Calculated properties

Within GGA-PBE, Nb1 P2 Ta1 (P-6) is found to have a cell volume per atom of 18.1 Å³/atom. Within GGA-PBE, Ag2 Al1 In1 O4 (P-6m2) is found to have a density ρ of 6.588 g/cm^3, a mean nearest-neighbour (NN) spacing of 2.081 Å, a cell parameter a of 3.113 Å, a c of 25.31 Å and a mean distance between the indium site and the 6 closest atoms of 2.152 Å. Within GGA-PBE, Pb2 Se1 Te1 (Pm) (+3% (010) biaxial strain) is found to have a hole effective mass (harmonic mean over directions) of 0.241 mₑ and an average in-plane stress (σ_xx + σ_yy)/2 (tensile > 0) of 1.352 GPa. A two-dimensional (2D) nanosheet of Mo1 S1 Te1 (+2% equibiaxial in-plane strain) was studied in GGA-PBE, where its total energy per atom referenced to zero strain equals 9.578 meV per atom and its average in-plane stress (tensile positive) equals 2.372 N/m. Within r2SCAN+D3(BJ), Pt2 Ta1 Te6 (C2/m) is found to have a DOS near E_F (about ±0.2 eV) of 0.449 states/eV per atom. Hg1 Mg2 S1 Te3 Zn1 (Pmm2) (-1% (001) biaxial strain) was studied in r²SCAN, where its cell volume per atom equals 29.6 Å³/atom. Within GGA-PBE, Bi1 Co1 Zr1 (F-43m) is found to have a hole effective mass (harmonic mean over directions) of 1.213 mₑ. Within PET-OMAD-S+D3(BJ) (machine-learned potential), H2 O3 Si2 (R-3) (+2.4% [0001] uniaxial strain) is found to have a total energy per atom referenced to zero strain of 0.336 meV per atom and an axial stress under uniaxial loading (tensile positive) of 0.395 GPa. Within LDA, Ti3VAl2C2 (P3m1) (+2% biaxial strain in the (0001) plane) is found to have a theoretical bandgap of 0.00 eV. Within r²SCAN, a two-dimensional (2D) nanosheet of Sb1 Sc1 Se1 Te2 is found to have a theoretical minimum direct band gap of 1.346 eV. Within GGA-PBE, zinc-blende SnGe (remark: doubtful) is found to have a DOS near E_F (about ±0.2 eV) of 0.054 states/eV per atom. Within r²SCAN, Hf2 O6 Pb1 Sn1 (Amm2) (+1% (010) biaxial strain) is found to have a cell volume per atom of 14.3 Å³/atom. Within GGA-PBE, Al2 In1 N5 Sc2 (C2/m) (remark: doubtful: it includes the strain energy of another functional's geometry) is found to have an energy relative to the Imm2 ordering with 37% unlike pairs of 0.223 meV per atom. Within SCAN, Pd2Ni3 (R-3m) is found to have a DOS near E_F (about ±0.2 eV) of 0.833 states/eV per atom, an electron spin polarization in an energy window around E_F of -65.71 % and a highest spin moment of any atom of 1.140 μ_B. Within GGA-PBEsol, Al1 In3 P3 Sb1 (R3m) is found to have a cell volume per atom of 26.1 Å³/atom. Within GGA-PBEsol, Hf1 N6 Nb2 Zr3 (P3m1) is found to have a cell parameter a of 3.179 Å, a c of 15.47 Å, a density ρ of 8.855 g/cm^3 and a mean nearest-neighbour (NN) spacing of 2.233 Å. Al1 In1 N3 Sc1 (P3m1) was studied in GGA-PBE, where its θ_D from elastic constants equals 665.1 K. Ga2 In3 N6 Sc1 (Cm) was studied in PET-OMat-S (machine-learned potential), where its formation enthalpy equals -0.39 eV per atom. Within GGA-PBEsol, Ge1 Ni4 Si3 (Pm) (applied [100]–[001] shear of +1.5%) is found to have a theoretical bandgap of 0.00 eV. Within GGA-PBEsol, Ni1 W3 (Pm-3m) (remark: doubtful) is found to have a bulk modulus K of 297 GPa. Within GGA-PBE, Al3 In1 O6 (Cm) (-1% (001) biaxial strain) is found to have a maximum distance from O to its first-shell neighbors of 2.195 Å and an out-of-plane strain normal to (001) of 0.570 %. Within MACE-MPA-0 (machine-learned potential), high-temperature clinoenstatite (MgSiO3) is found to have a formation enthalpy of -2.96 eV per atom. In experiments on MgSiO3 (enstatite, Pbca), the formation enthalpy is -1545 kJ/mol (298 K). Al2 Mn1 Ni1 (P4/mmm) (-4.5% (100) biaxial strain) was studied in MACE-MPA-0 (machine-learned potential), where its cell volume per atom equals 12.2 Å³/atom. TlBiW2O6 (Pmm2) was studied in r²SCAN, where its cell volume per atom equals 13.2 Å³/atom.